formula  case  functional  remark  defect-induced shift of the same atom's O K-edge onset [eV]  O K-edge XAS centroid shift vs. the same atom in the defect-free structure [eV]
amorphous mixed oxide of indium, gallium and zinc in the atomic proportions 2:1:2  O atom (of a hydroxyl; neighbours Zn at 2.07 Å (which has 4 O), In at 2.27 Å (6 O), In at 2.37 Å (6 O); H at 0.970 Å; 0.97 Å from the defect) at interstitial H (charge +1; as a hydroxyl; nearest metals Zn at 2.4 Å, In at 2.7 Å, In at 2.7 Å, In at 2.8 Å and Zn at 2.9 Å)  LAK with a full core hole on r²SCAN geometries  such values missed their lab check; a learned potential made the glass  1.80  0.80